crystal	system	functional	remark	result
[Fe(C6H5N3)(H2O)5]²⁺(aq)	octahedral, quintet, ligand bound by 1 ring N, protonated at ring N; ligand, in any protonation state: benzotriazole	ωB97M-V/SMD//B3LYP-D4 with no outer waters	-	highest occupied MO energy -8.936 eV; E_LUMO (possibly a diffuse state) 0.171 eV; continuum solvation energy -791.6 kJ/mol; μ about the COM 10.18 D
[GaCl2(H2O)4]⁺ cation in water	S = 0 state in an octahedral environment	ωB97M-V/SMD//B3LYP-D4 with no outer waters	-	highest occupied MO energy -11.003 eV; E_LUMO (possibly a diffuse state) 0.222 eV; continuum solvation energy -319.5 kJ/mol; μ about the COM 0.07 D
[CrO3(O2)]²⁻ anion in water	tetrahedral, singlet, ligand bound by 1 O; ligand, in any protonation state: peroxide	ωB97M-V/SMD//B3LYP-D4 with no outer waters	-	highest occupied MO energy -8.229 eV; E_LUMO (possibly a diffuse state) -0.068 eV; continuum solvation energy -925.2 kJ/mol; μ about the COM 4.93 D
aqueous [MnCl3(H2O)2]⁻	trigonal bipyramidal, sextet	ωB97M-V/SMD//B3LYP-D4 with no outer waters	-	highest occupied MO energy -9.056 eV; E_LUMO (possibly a diffuse state) 0.592 eV; continuum solvation energy -250.5 kJ/mol; μ about the COM 4.95 D
water-solvated [WF5(OH)] complex	S = 0 state in an octahedral environment	ωB97M-V/SMD//B3LYP-D4 with no outer waters	-	highest occupied MO energy -13.652 eV; E_LUMO (possibly a diffuse state) -1.690 eV; continuum solvation energy -39.3 kJ/mol; μ 6.94 D
monoanion [MoF(OH)4(H2O)]⁻ in water solution	distorted octahedral, triplet	ωB97M-V/SMD//B3LYP-D4 with no outer waters	-	highest occupied MO energy -7.557 eV; E_LUMO (possibly a diffuse state) 0.728 eV; continuum solvation energy -360.7 kJ/mol; μ about the COM 11.29 D
aqueous [Cu(H3SiO4)(H2O)5]⁺	octahedral, doublet, ligand bound by 1 O, protonated at O ×3; ligand, in any protonation state: silicate	ωB97M-V/SMD//B3LYP-D4 with no outer waters	-	highest occupied MO energy -10.645 eV; E_LUMO (possibly a diffuse state) -0.560 eV; continuum solvation energy -353.0 kJ/mol; μ about the COM 11.20 D
[Hf(C2O4)(OH)4]²⁻ anion in water	distorted octahedral, singlet, ligand bound by 2 carboxyl O; ligand, in any protonation state: oxalate	ωB97M-V/SMD//B3LYP-D4 with no outer waters	-	highest occupied MO energy -9.719 eV; E_LUMO (possibly a diffuse state) 0.891 eV; continuum solvation energy -803.5 kJ/mol; μ about the COM 7.34 D
[HfF(OH)(H2O)5]²⁺(aq)	distorted pentagonal bipyramidal, singlet	ωB97M-V/SMD//B3LYP-D4 with no outer waters	-	highest occupied MO energy -11.702 eV; E_LUMO (possibly a diffuse state) 0.352 eV; continuum solvation energy -1024.4 kJ/mol; μ about the COM 16.42 D
aqueous [RuO2(OH)(H2O)2]⁺	trigonal bipyramidal, singlet	ωB97M-V/SMD//B3LYP-D4 with no outer waters	a closed shell was kept, though an open one is lower	highest occupied MO energy -10.884 eV; E_LUMO (possibly a diffuse state) -2.538 eV; continuum solvation energy -363.6 kJ/mol; μ about the COM 3.44 D
monoanion [Fe(OH)3(H2O)]⁻ in water solution	distorted tetrahedral, quintet	ωB97M-V/SMD//B3LYP-D4 with no outer waters	-	highest occupied MO energy -7.479 eV; E_LUMO (possibly a diffuse state) 0.735 eV; continuum solvation energy -354.0 kJ/mol; μ about the COM 7.06 D
[Fe(C2H3O3)(H2O)4]²⁺(aq)	octahedral, sextet, ligand bound by 1 alcohol O and 1 carboxyl O, protonated at carboxyl O; ligand, in any protonation state: glycolate	ωB97M-V/SMD//B3LYP-D4 with no outer waters	-	highest occupied MO energy -10.732 eV; E_LUMO (possibly a diffuse state) -1.603 eV; continuum solvation energy -903.2 kJ/mol; μ about the COM 12.04 D
[Sc(H3SiO4)(H2O)5]²⁺(aq)	octahedral, singlet, ligand bound by 1 O, protonated at O ×3; ligand, in any protonation state: silicate	ωB97M-V/SMD//B3LYP-D4 with no outer waters	-	highest occupied MO energy -11.287 eV; E_LUMO (possibly a diffuse state) 0.272 eV; continuum solvation energy -958.2 kJ/mol; μ about the COM 22.45 D
monoanion [InF3(OH)(H2O)2]⁻ in water solution	S = 0 state in an octahedral environment	ωB97M-V/SMD//B3LYP-D4 with no outer waters	-	highest occupied MO energy -10.351 eV; E_LUMO (possibly a diffuse state) 0.307 eV; continuum solvation energy -403.1 kJ/mol; μ about the COM 15.65 D
aqueous [Cu(CHO2)(H2O)2]	distorted T-shaped, singlet, ligand bound by 1 carboxyl O; ligand, in any protonation state: formate	ωB97M-V/SMD//B3LYP-D4 with no outer waters	-	highest occupied MO energy -8.666 eV; E_LUMO (possibly a diffuse state) 0.619 eV; continuum solvation energy -87.2 kJ/mol; μ 9.39 D
monoanion [Ge(HPO4)(OH)3]⁻ in water solution	tetrahedral, singlet, ligand bound by 1 phosphoryl O, protonated at phosphoryl O; ligand, in any protonation state: phosphate	ωB97M-V/SMD//B3LYP-D4 with no outer waters	-	highest occupied MO energy -10.313 eV; E_LUMO (possibly a diffuse state) 0.553 eV; continuum solvation energy -316.2 kJ/mol; μ about the COM 13.81 D